{"compound": "rhombohedral Sb₂Se₂Te", "space_group": "R3̄m", "system": "Ru(Sb) center, sublattice concentration 1/14", "method": "DFT (PBEsol)", "remark": "doubtful: it includes the strain energy of another functional's geometry", "ΔE_sub [eV]": 0.80}
{"compound": "rhombohedral Sc₄Pt₂CuZn", "space_group": "R3̄m", "system": "(112̄0) slab, 4.6 Å thick", "method": "HISS", "remark": "doubtful: it includes the strain energy of another functional's geometry", "surface energy σ [J/m^2]": 1.30}
{"compound": "rhombohedral Ta₅Ga₂C₃", "space_group": "R3̄m", "system": "Si(Ga) center, sublattice concentration 1/8", "method": "OFR2", "remark": "doubtful: it includes the strain energy of another functional's geometry", "ΔE_sub [eV]": 0.24}
{"compound": "HfPd6Zn5", "space_group": "Cmmm", "system": "neutral Zn-on-Pd antisite (next to 2 Hf, 4 Pd and 6 Zn), 36-atom cell, from the pure elements", "method": "DFT (PBEsol)", "formation enthalpy [eV]": 1.49}
{"compound": "tetragonal RuRhCo", "space_group": "I4mm", "system": "(110) slab, 9.3 Å thick", "method": "PBEsol+DMFT", "long-time d-shell moment in the paramagnet (maximum over sites) [μ_B]": 0.851, "maximum instantaneous local moment of a d shell [μ_B]": 1.687, "ratio of the quasiparticle effective mass to the band mass": 1.671}
{"compound": "monoclinic In₅N₂P₃", "space_group": "Cm", "method": "DFT (PBEsol)", "remark": "without LO-TO splitting", "highest optical phonon frequency at Γ [cm^-1]": 517}
{"compound": "orthorhombic RbTe", "space_group": "Pbam", "system": "Teᵢ⁰ center, in the tellurium-rich limit, using a cell of 32 atoms", "method": "DFT-LDA", "remark": "doubtful: it includes the strain energy of another functional's geometry", "formation enthalpy [eV]": 0.52}
{"compound": "monoclinic Ir₃Se₂Te₄", "space_group": "C2/m", "method": "r2SCAN meta-GGA", "a-axis length [angstrom]": 19.57, "b-axis lattice constant [angstrom]": 3.941, "c-axis lattice parameter [angstrom]": 5.282, "crystal density [g cm⁻³]": 10.16, "mean nearest-neighbour (NN) spacing [angstrom]": 2.577, "cell angle beta (conventional cell) [degrees]": 92.40}
{"compound": "orthorhombic Cd₃ZnTe₄", "space_group": "Pmc2₁", "method": "DFT (PBEsol)", "formation energy from the elements [eV/atom]": -0.38}
{"compound": "monoclinic HoH₂O₂Cl", "space_group": "P2₁/m", "method": "HSE06 hybrid DFT", "magnetization M [Bohr magnetons per atom]": 0.67}
{"compound": "monoclinic Ge₂SnTe₄", "space_group": "C2/m", "system": "(110) slab, 3.9 Å thick", "method": "MS1", "remark": "doubtful", "work function [eV]": 4.62}
{"compound": "rhombohedral BaSrBiAt", "space_group": "R3m", "method": "DFT (PBEsol)", "formation energy from the elements [eV/atom]": -1.28}
{"compound": "TiRh₂", "system": "(010) slab, about 8 Å thick, with nickel in place of the outermost rhodium", "method": "DFT (PBEsol)", "work function [eV]": 4.24}
{"compound": "cubic CaCu₃Sn₄O₁₂", "space_group": "Im3̄", "system": "V(Cu)⁰ center, 40-atom supercell", "method": "HSE06 hybrid DFT", "theoretical HOMO-LUMO energy gap ΔE_HL [eV]": 1.544, "net spin magnetic moment per cell [μ_B]": 3, "maximum spin magnetic moment on a single atom [μ_B]": 0.752}
{"compound": "beta-AgGaO₂", "system": "Zn(Ga) center, sublattice concentration 1/8", "method": "AM05", "remark": "doubtful: it includes the strain energy of another functional's geometry", "ΔE_sub [eV]": 2.30}
{"compound": "Ir₂O₂F₃", "system": "(001) slab, about 11 Å thick, orientation given in the ordered crystal's axes, with chlorine in place of the outermost fluorine", "method": "HSE06 hybrid DFT", "maximum spin magnetic moment on a single atom [μ_B]": 0.920}
{"compound": "hexagonal La₆GaSb₂", "space_group": "P6̄2m", "system": "(101̄0) slab, 7.4 Å thick", "method": "DFT (PBEsol)", "density of states within about 0.2 eV of the Fermi energy [states/eV per atom]": 1.648}
{"compound": "hexagonal WTe₂", "space_group": "P6̄m2", "system": "ultrathin sheet, 3 layers thick", "method": "rVV10", "CBM depth below vacuum [eV]": 3.82}
{"compound": "rhombohedral Ba₄IrO₆", "space_group": "R3̄c", "system": "Cs(Ba) center (8-fold site), sublattice concentration 1/16", "method": "DFT (PBEsol)", "ΔE_sub [eV]": 2.91}
{"compound": "Ti2Ni2GeSi", "space_group": "Pmc21", "system": "(110) surface, 9.7 Å film", "method": "DFT-LDA", "remark": "doubtful: it includes the strain energy of another functional's geometry", "surface energy σ [J/m^2]": 3.08}
{"compound": "Mn2FeAl3", "space_group": "P4/mmm", "method": "HSE06 hybrid DFT", "density of states within about 0.4 eV of the Fermi energy [states/eV per atom]": 0.344, "spin polarization near E_F [%]": -30.83, "maximum spin magnetic moment on a single atom [μ_B]": 3.776}
{"compound": "tetragonal MgGa₆Al", "space_group": "P4/mmm", "system": "V(Al)⁰ center, 32-atom supercell, elemental reference states", "method": "PBEsol+D3(BJ)", "remark": "doubtful: it includes the strain energy of another functional's geometry", "formation enthalpy [eV]": 0.40}
{"compound": "GaAl6N3P4", "space_group": "R3m", "system": "neutral Al vacancy (site 5 of 6), 42-atom cell", "method": "r2SCAN meta-GGA", "avg. 1NN radial relaxation around the defect (+ outward, − inward) [angstrom]": -0.310, "maximum atomic displacement in the host lattice [angstrom]": 0.338}
{"compound": "CaRuAsF", "space_group": "P4/nmm", "method": "HSE06 hybrid DFT", "remark": "doubtful: it includes the strain energy of another functional's geometry", "formation energy from the elements [eV/atom]": -2.04}
{"compound": "TiPt7", "space_group": "C2/m", "system": "Zr substituting for Ti, 1 in 4", "method": "HISS", "density of states within about 0.4 eV of the Fermi energy [states/eV per atom]": 0.571}
{"compound": "monoclinic HfTe₃", "space_group": "P2₁/m", "system": "Bi(Hf) center, sublattice concentration 1/8", "method": "r2SCAN+rVV10", "a-axis length [angstrom]": 5.912, "b-axis lattice constant [angstrom]": 3.953, "c-axis lattice parameter [angstrom]": 10.32, "average nearest-neighbor distance at the 8-coordinate dopant site [angstrom]": 3.215, "relative change in volume per atom [%]": 3.044}
{"compound": "hexagonal Ca₃PtAl₃Sn₂", "space_group": "P6̄2m", "system": "(101̄0) slab, 6.3 Å thick", "method": "HSE06 hybrid DFT", "remark": "doubtful: it includes the strain energy of another functional's geometry", "surface energy σ [J/m^2]": 0.94}
{"compound": "monoclinic TiPt₃S₃TeSe₄", "space_group": "Cm", "method": "r2SCAN+D3(BJ)", "V/N [Å³/atom]": 21.3}
{"compound": "orthorhombic ScNiZn₄", "space_group": "Pmma", "system": "Hf(Sc) center, sublattice concentration 1/4", "method": "SevenNet-l3i5 (machine-learned potential)", "remark": "doubtful: it relaxed to a cell whose proportions differ from the given one's by over 8%", "ΔE_sub [eV]": 0.44}
{"compound": "cubic MgYPt₂", "space_group": "Fm3̄m", "system": "(110) slab, 4.7 Å thick", "method": "DFT-LDA", "density of states within about 0.2 eV of the Fermi energy [states/eV per atom]": 0.431}
{"compound": "tetragonal CaIn₂Bi", "space_group": "P4/mmm", "system": "V(Ca)⁰ center, 32-atom supercell", "method": "r2SCAN meta-GGA", "avg. 1NN radial relaxation around the defect (+ outward, − inward) [angstrom]": -0.125, "maximum atomic displacement in the host lattice [angstrom]": 0.149}
{"compound": "cubic W₆IrCo", "space_group": "Pm3̄", "system": "Au(Ir) center, sublattice concentration 1/4", "method": "r2SCAN meta-GGA", "density of states within about 0.4 eV of the Fermi energy [states/eV per atom]": 0.831, "spin polarization near E_F [%]": -9.38, "net spin magnetic moment per cell [μ_B]": 9.85, "maximum spin magnetic moment on a single atom [μ_B]": 1.694}